r2SCAN meta-GGA gives Cs₄TeHI (I4mm) a mh* (harmonic average over directions) of 1.543 mₑ, a modulus of rigidity (Hill average) of 4.96 GPa, a VRH-averaged elastic modulus E of 12.86 GPa, an elastic stiffness coefficient c11 of 18.31 GPa and an elastic stiffness coefficient c12 of 3.70 GPa.
r2SCAN meta-GGA gives Ga(Sn) in SnSi₅C₆ (Pmm2) (1 in 6) (remark: doubtful) a substitutional energy of -0.66 eV.
HSE06+D3(BJ) gives an isolated sheet of ThNI (P4/nmm) (2 layers) a calculated direct band gap of 3.825 eV.
HSE06 hybrid DFT gives a neutral Ti vacancy (next to 8 Cu and 4 Ti) in Ti3AgCu4 (Pmm2) (32-atom cell) a mean density of states in a window of roughly ±0.4 eV centred on EF of 0.538 states/eV per atom.